First-principles data

According to PBE+D3(BJ), TaMoS2Se2 (space group No. 187) has a density of 7.183 g cm⁻³, a ⟨d_NN⟩ of 2.496 Å, a length of lattice vector a of 3.290 Å, a unit cell dimension c of 12.31 Å and an average nearest-neighbor distance at the 6-coordinate Ta site of 2.464 Å.
At the HSE06 level, GeTi3O8 (space group No. 21) shows a computed electronic band gap of 4.00 eV.